We ran HSE06 on the (100) facet of Y₂Ni₂Cu₃ (space group #12) (13.2 Å thick film) (remark: doubtful: it includes the strain energy of another functional's geometry) and found that its surface energy γ is 1.06 J/m².
When the Nb_Sb× defect in Nb₅Ga₂Sb (space group #140) (32-atom supercell) is calculated with r2SCAN, the average DOS within approximately ±0.4 eV of the Fermi level is 0.461 states/eV per atom.
We ran r2SCAN on the (110) facet of Pb₂SnS₃ (space group #59) (11.7 Å thick film) and found that its surface energy γ is 0.20 J/m².
When SrCaMg₄Ag₂ (space group #25) is calculated with HSE06, the calculated energy band gap is 0.00 eV.
When the Mn_V defect (site 2 of 2) in Ta₄V₃C₇ (space group #166) (11.1% Mn doping) is calculated with r2SCAN, the lattice constant a is 3.083 angstrom, the c-axis lattice parameter is 52.23 angstrom, the average distance from the dopant site to its 6 nearest neighbors is 2.120 angstrom and the ΔV/V (per-atom volumes) is 0.162 %.
When Cl substituting for O (next to 1 Ni and 2 W) in NiWO4 (space group P2/c) (1 in 16) is calculated with r2SCAN (remark: not the ground state), the total spin magnetic moment of the cell is 7 μ_B and the highest spin moment of any atom is 1.616 μ_B.
We ran r2SCAN on In substituting for Zn in La2Rh3Zn (space group R-3m) (1 in 4) and found that its lattice constant a is 5.766 angstrom, its c-axis lattice parameter is 12.07 angstrom, its average distance from the dopant site to its 6 nearest neighbors is 2.680 angstrom and its ΔV/V (per-atom volumes) is 2.159 %.
Experiment gives Ag2ZnGeS4 (tetragonal, I-42m) a band gap of 2.5 eV. We ran HSE06 on wurtzite-stannite Ag₂ZnGeS₄ and found that its calculated minimum direct band gap is 1.897 eV.
We ran r2SCAN on the (10-10) surface of Sc4RhAu2Ag (space group R-3m) (4.1 Å film) and found that its work function φ is 3.22 eV.
We ran r2SCAN on the Hg_Al defect in KAg₂AlF₆ (space group #148) (1 in every 4 substituted) and found that its lattice constant a is 5.844 angstrom, its c-axis lattice parameter is 15.02 angstrom, its average distance from the dopant site to its 6 nearest neighbors is 2.301 angstrom and its ΔV/V (per-atom volumes) is 3.427 %.
We ran HSE06 on BaMg₂Au₂ (space group #139) and found that its average DOS within approximately ±0.4 eV of the Fermi level is 0.433 states/eV per atom.
When a sheet of TiP2O6F2 (space group P-3) (1 layer) is calculated with HSE06+D3, the avg. NN distance r_NN is 1.549 angstrom, the thickness excluding van der Waals radii is 6.136 angstrom and the lattice constant a is 5.064 angstrom.
When the Nᵢ× defect in Au₈CuGe₂ (space group #12) (33-atom supercell) is calculated with r2SCAN, the average DOS within approximately ±0.4 eV of the Fermi level is 0.292 states/eV per atom.
When the Ti_In defect in a sheet of indium trichloride (1 in every 8 substituted) is calculated with r2SCAN, the total spin magnetic moment of the cell is 1 μ_B and the highest spin moment of any atom is 0.874 μ_B.
We ran PBEsol on the (100) surface of RbAuSeS2 (space group C2/c) (12.1 Å film) (remark: doubtful: the cells may differ in a second way, such as a distortion that only some of them made, so their differences needn't come from the stated change) and found that its ionization potential (IP) is 4.80 eV.
We ran optB88-vdW on Mn₂SCl₂ (space group #12) and found that its highest spin moment of any atom is 4.250 μ_B.
When Sc₄HfNi₅ (space group #123) is calculated with r2SCAN, the average DOS within approximately ±0.4 eV of the Fermi level is 0.696 states/eV per atom.
When LaNdNi₄Ge₂Sb₂ (space group #74) is calculated with vdW-DF2, the magnetic moment is 0.34 Bohr magnetons per atom.
When the (100) facet of NiSi₂P₃ (space group #44) (3.5 Å thick film) is calculated with PBEsol, the work function φ is 5.25 eV.
When a neutral Mg vacancy in RbMgBO3 (space group P213) (24-atom cell) is calculated with HSE12s, the calculated largest eigenvalue gap in the neighborhood of the Fermi level is 4.641 eV, the calculated electronic gap between occupied and empty levels is 0.123 eV, the total spin magnetic moment of the cell is 2 μ_B and the highest spin moment of any atom is 0.440 μ_B.
In the lab, Si (Cmcm) shows a band gap of 1.3 eV (open-framework Si24, quasidirect). When open-framework elemental silicon (Si24) (space group #63) is calculated with HISS+SOC, the calculated energy band gap is 1.30 eV.
When the (100) facet of Pt₇ZnSi₂ (space group #139) (5.9 Å thick film) is calculated with HSE06, the calculated energy band gap is 0.00 eV.
We ran MACE-MPA-0 (machine-learned potential) on Ti₆C₂N (space group #136) and found that its average volume per atom is 12.8 Å^3/atom.
When TiNiCu₂ (space group #11) is calculated with PBEsol, the lowest Γ-point phonon frequency excluding acoustic modes (imaginary reported as negative) is 107.9 1/cm.
When the Sr_La defect in La₂Ni₂GeAs (space group #187) (1 in every 8 substituted) is calculated with PBEsol, the substitution energy E_sub is 0.94 eV.
When the (110) facet of LaPtAs (space group #109) (8.9 Å thick film) is calculated with PBEsol, the work function φ is 3.69 eV.
When Sb substituting for Ta (site 1 of 3) in TaSe2 (space group P-6m2) (1 in 12) is calculated with rVV10, the substitution energy E_sub is 3.20 eV.
We ran r2SCAN+SOC on W substituting for Ti in TiCuSn4 (space group P4/mcc) (1 in 4) and found that its average DOS within approximately ±0.4 eV of the Fermi level is 0.531 states/eV per atom.
We ran vdW-DF-C09 on a 2D form of GeRhTe₃ and found that its ionization potential (IP) is 4.94 eV.
When Zn3GaAlN4 (space group Cc) is calculated with LDA, the calculated largest eigenvalue gap in the neighborhood of the Fermi level is 0.986 eV and the calculated electronic gap between occupied and empty levels is 0.986 eV.
When the (100) facet of tetragonal MnRh₂Sb (6.1 Å thick film) is calculated with MACE-MPA-0 (machine-learned potential), the surface energy γ is 1.20 J/m².
When the Al_Ga defect (14-fold site) in MgRu₄FeGa₂ (space group #123) (1 in every 8 substituted) is calculated with PBEsol+DMFT (remark: not the ground state), the largest long-lived d-shell local moment in the paramagnetic state is 2.342 μ_B and the max. instantaneous d moment is 2.646 μ_B.